With HSE06 hybrid DFT, we obtain for Ti9In2GaN3 in P-3m1, #164 a calculated band gap of 0.00 eV.